First-principles data

WS2, doped with 10^20.5 cm⁻³ Ta, grown at 950 °C with anion share 0.7 and 10^−3.5 bar of hydrogen, annealed at 425 °C by VASP (PBEsol) (remark: hydrogen from H2 or its compound with the anion, whichever gives it the lower chemical potential; an upper limit) → log10 of the compensating charge density in cm⁻³ 12
MoSe$_2$ containing 10^20.6 Nb atoms/cm³, grown at 800 °C and anion richness 0.3 (0 = anion-poor, 1 = anion-rich) by our DFT code (r2SCAN) (remark: an upper limit) → log10 of the compensating charge density in cm⁻³ 12